## monoclinic HfO2 (P2_1/c, #14), Te atom occupying a Hf lattice site (Te_Hf)
the study of a defect in HSE06 (with r2SCAN's lattice and size correction) results
depth of the defect donor level from the conduction band edge (HSE06 hybrid functional): 3.79 eV
HSE06 defect acceptor level above the VBM: 4.50 eV
HSE06-calculated depth ΔE of the deepest defect level from the closer of E_c and E_v: 1.93 eV

## tetradymite-type Bi2TeSe2, Mo atom occupying a Bi lattice site (Mo_Bi)
the study of a defect in HSE06 (with r2SCAN+rVV10's lattice and size correction) results
depth of the defect donor level from the conduction band edge (HSE06 hybrid functional): 0.91 eV
HSE06-calculated depth ΔE of the deepest defect level from the closer of E_c and E_v: 0.25 eV

## GeSeS (P2_1/c, #14), I atom occupying a Se lattice site (I_Se)
the study of a defect in HSE06 (with r2SCAN+rVV10's lattice and size correction) results
depth of the defect donor level from the conduction band edge (HSE06 hybrid functional): 0.97 eV
HSE06 defect acceptor level above the VBM: 1.82 eV
HSE06-calculated depth ΔE of the deepest defect level from the closer of E_c and E_v: 0.97 eV

## bixbyite In2O3, H interstitial (H_i)
a hydrogen-like model (on r2SCAN's band mass) results
remark: a hydrogen-like estimate
depth of the defect donor level from the conduction band edge (HSE06 hybrid functional): 0.03 eV
HSE06-calculated depth ΔE of the deepest defect level from the closer of E_c and E_v: 0.03 eV

## ScSb3Te6 (R-3m, #166), Mo atom occupying a Sc lattice site (Mo_Sc)
the study of a defect in HSE06 (with r2SCAN+rVV10's lattice and size correction) results
depth of the defect donor level from the conduction band edge (HSE06 hybrid functional): 1.01 eV
HSE06-calculated depth ΔE of the deepest defect level from the closer of E_c and E_v: 0.01 eV

## Ga8BiAs7 (F-43m), Br on As's site
the study of a defect in HSE06 (with r2SCAN's lattice and size correction) results
depth of the defect donor level from the conduction band edge (HSE06 hybrid functional): 0.04 eV
HSE06-calculated depth ΔE of the deepest defect level from the closer of E_c and E_v: 0.04 eV

## rhombohedral SmOF, Cl atom occupying an O lattice site (Cl_O)
the study of a defect in HSE06 (with r2SCAN's lattice and size correction) results
remark: 4f levels left out
depth of the defect donor level from the conduction band edge (HSE06 hybrid functional): 0.91 eV
HSE06-calculated depth ΔE of the deepest defect level from the closer of E_c and E_v: 0.91 eV

## Cd2Ge2As3P (C2, #5), Bi atom occupying a Ge lattice site (Bi_Ge)
the study of a defect in HSE06 (with r2SCAN+rVV10's lattice and size correction) results
depth of the defect donor level from the conduction band edge (HSE06 hybrid functional): 0.02 eV
HSE06-calculated depth ΔE of the deepest defect level from the closer of E_c and E_v: 0.02 eV

## Sn2Ti3O10 (Cmm2, #35), Ta atom occupying a Sn lattice site (Ta_Sn)
the study of a defect in HSE06 (with r2SCAN's lattice and size correction) results
depth of the defect donor level from the conduction band edge (HSE06 hybrid functional): 0.36 eV
HSE06-calculated depth ΔE of the deepest defect level from the closer of E_c and E_v: 0.36 eV

## SnZrO3 (R-3, #148), Ti atom occupying a Sn lattice site (Ti_Sn)
the study of a defect in HSE06 (with r2SCAN+rVV10's lattice and size correction) results
depth of the defect donor level from the conduction band edge (HSE06 hybrid functional): 0.65 eV
HSE06-calculated depth ΔE of the deepest defect level from the closer of E_c and E_v: 1.21 eV

## 4H-Ge (P6_3/mmc, #194), substitutional N dopant (N_Ge)
the study of a defect in HSE06 (with r2SCAN's lattice and size correction) results
depth of the defect donor level from the conduction band edge (HSE06 hybrid functional): 0.40 eV
HSE06 defect acceptor level above the VBM: 0.47 eV
HSE06-calculated depth ΔE of the deepest defect level from the closer of E_c and E_v: 0.17 eV

## monoclinic ZrO2, Ag interstitial (Ag_i)
the study of a defect in HSE06 (with r2SCAN's lattice and size correction) results
depth of the defect donor level from the conduction band edge (HSE06 hybrid functional): 0.62 eV
HSE06 defect acceptor level above the VBM: 4.64 eV
HSE06-calculated depth ΔE of the deepest defect level from the closer of E_c and E_v: 1.57 eV

## P4S6 (P2_1/c, #14), Ge atom occupying a P lattice site (Ge_P)
the study of a defect in HSE06 (with r2SCAN+rVV10's lattice and size correction) results
depth of the defect donor level from the conduction band edge (HSE06 hybrid functional): 1.71 eV
HSE06 defect acceptor level above the VBM: 1.36 eV
HSE06-calculated depth ΔE of the deepest defect level from the closer of E_c and E_v: 1.36 eV

## Mg4Se3S (R3m), N on Se's site
the study of a defect in HSE06 (with r2SCAN+rVV10's lattice and size correction) results
depth of the defect donor level from the conduction band edge (HSE06 hybrid functional): 3.33 eV
HSE06 defect acceptor level above the VBM: 0.70 eV
HSE06-calculated depth ΔE of the deepest defect level from the closer of E_c and E_v: 0.70 eV

## Ti7Sn3O20 (Cmmm), Sb on Sn's site
the study of a defect in HSE06 (in r2SCAN's lattice) results
depth of the defect donor level from the conduction band edge (HSE06 hybrid functional): 0.27 eV
HSE06 defect acceptor level above the VBM: 3.30 eV
HSE06-calculated depth ΔE of the deepest defect level from the closer of E_c and E_v: 0.27 eV

## Al3LaO6 (C2/c, #15), F atom occupying an O lattice site (F_O)
the study of a defect in HSE06 (with r2SCAN's lattice and size correction) results
depth of the defect donor level from the conduction band edge (HSE06 hybrid functional): 1.41 eV
HSE06 defect acceptor level above the VBM: 4.29 eV
HSE06-calculated depth ΔE of the deepest defect level from the closer of E_c and E_v: 1.41 eV

## Ga2MgSiN4 (I-42m, #121), Ga vacancy (V_Ga)
the study of a defect in HSE06 (with r2SCAN's lattice and size correction) results
depth of the defect donor level from the conduction band edge (HSE06 hybrid functional): 3.40 eV
HSE06 defect acceptor level above the VBM: 1.79 eV
HSE06-calculated depth ΔE of the deepest defect level from the closer of E_c and E_v: 2.06 eV

## Mg6Se5S (C2/m, #12), Al atom occupying a Mg lattice site (Al_Mg)
the study of a defect in HSE06 (with r2SCAN's lattice and size correction) results
depth of the defect donor level from the conduction band edge (HSE06 hybrid functional): 0.23 eV
HSE06 defect acceptor level above the VBM: 2.63 eV
HSE06-calculated depth ΔE of the deepest defect level from the closer of E_c and E_v: 0.23 eV

## CdMg2Se3 (Cc, #9), Si atom occupying a Cd lattice site (Si_Cd)
the study of a defect in HSE06 (with r2SCAN+rVV10's lattice and size correction) results
depth of the defect donor level from the conduction band edge (HSE06 hybrid functional): 0.86 eV
HSE06-calculated depth ΔE of the deepest defect level from the closer of E_c and E_v: 0.86 eV

## Bi2SrO4 (C2/m, #12), La atom occupying a Sr lattice site (La_Sr)
a hydrogen-like model (on r2SCAN+rVV10's band mass) results
remark: a hydrogen-like estimate
depth of the defect donor level from the conduction band edge (HSE06 hybrid functional): 0.03 eV
HSE06-calculated depth ΔE of the deepest defect level from the closer of E_c and E_v: 0.03 eV

## AlCdSbS (R3m, #160), Zr atom occupying a Cd lattice site (Zr_Cd)
the study of a defect in HSE06 (with r2SCAN+rVV10's lattice and size correction) results
depth of the defect donor level from the conduction band edge (HSE06 hybrid functional): 0.02 eV
HSE06-calculated depth ΔE of the deepest defect level from the closer of E_c and E_v: 0.26 eV

## Cd2ZnTe2Se (Cmc21), B on Zn's site
a hydrogen-like model (on r2SCAN's band mass) results
remark: a hydrogen-like estimate
depth of the defect donor level from the conduction band edge (HSE06 hybrid functional): 0.01 eV
HSE06-calculated depth ΔE of the deepest defect level from the closer of E_c and E_v: 0.01 eV

## Bi4GeS7 (P-3m1), Ga on Ge's site
the study of a defect in HSE06 (with r2SCAN+rVV10's lattice and size correction) results
depth of the defect donor level from the conduction band edge (HSE06 hybrid functional): 0.11 eV
HSE06 defect acceptor level above the VBM: 1.08 eV
HSE06-calculated depth ΔE of the deepest defect level from the closer of E_c and E_v: 0.11 eV

## Cd2SnSiP4 (I-4), As on Sn's site
the study of a defect in HSE06 (with r2SCAN's lattice and size correction) results
depth of the defect donor level from the conduction band edge (HSE06 hybrid functional): 0.66 eV
HSE06 defect acceptor level above the VBM: 1.62 eV
HSE06-calculated depth ΔE of the deepest defect level from the closer of E_c and E_v: 0.66 eV

## Al2InN3 (Cmc2_1, #36), Ru atom occupying an In lattice site (Ru_In)
the study of a defect in HSE06 (with r2SCAN's lattice and size correction) results
depth of the defect donor level from the conduction band edge (HSE06 hybrid functional): 1.24 eV
HSE06 defect acceptor level above the VBM: 2.96 eV
HSE06-calculated depth ΔE of the deepest defect level from the closer of E_c and E_v: 1.24 eV

## HoKO2 (R-3m, #166), W atom occupying a Ho lattice site (W_Ho)
the study of a defect in HSE06 (with r2SCAN's lattice and size correction) results
remark: 4f levels left out
depth of the defect donor level from the conduction band edge (HSE06 hybrid functional): 1.79 eV
HSE06-calculated depth ΔE of the deepest defect level from the closer of E_c and E_v: 2.42 eV

## Cd2Ta2O7 (Fd-3m), Ga on Cd's site
a hydrogen-like model (on r2SCAN's band mass) results
remark: a hydrogen-like estimate
depth of the defect donor level from the conduction band edge (HSE06 hybrid functional): 0.00 eV
HSE06-calculated depth ΔE of the deepest defect level from the closer of E_c and E_v: 0.00 eV

## ZrHf3O8 (P1, #1), Mo atom occupying a Zr lattice site (Mo_Zr)
the study of a defect in HSE06 (with r2SCAN's lattice and size correction) results
depth of the defect donor level from the conduction band edge (HSE06 hybrid functional): 3.33 eV
HSE06 defect acceptor level above the VBM: 3.84 eV
HSE06-calculated depth ΔE of the deepest defect level from the closer of E_c and E_v: 2.49 eV

## Bi2O2Se (I4/mmm, #139), Cl atom occupying a Se lattice site (Cl_Se)
a hydrogen-like model (on r2SCAN's band mass) results
remark: a hydrogen-like estimate
depth of the defect donor level from the conduction band edge (HSE06 hybrid functional): 0.00 eV
HSE06-calculated depth ΔE of the deepest defect level from the closer of E_c and E_v: 0.00 eV

## Bi2Se3O10 (C2/c, #15), Nb atom occupying a Bi lattice site (Nb_Bi)
the study of a defect in HSE06 (with r2SCAN's lattice and size correction) results
depth of the defect donor level from the conduction band edge (HSE06 hybrid functional): 3.62 eV
HSE06 defect acceptor level above the VBM: 2.62 eV
HSE06-calculated depth ΔE of the deepest defect level from the closer of E_c and E_v: 2.51 eV

## Sc5YN6 (C2/m, #12), Nb atom occupying a Sc lattice site (Nb_Sc)
a hydrogen-like model (on r2SCAN's band mass) results
remark: a hydrogen-like estimate
depth of the defect donor level from the conduction band edge (HSE06 hybrid functional): 0.00 eV
HSE06-calculated depth ΔE of the deepest defect level from the closer of E_c and E_v: 0.00 eV

## C6O2F4 (P2_1/c, #14), S atom occupying a C lattice site (S_C)
the study of a defect in HSE06 (with r2SCAN+rVV10's lattice and size correction) results
depth of the defect donor level from the conduction band edge (HSE06 hybrid functional): 2.26 eV
HSE06-calculated depth ΔE of the deepest defect level from the closer of E_c and E_v: 0.56 eV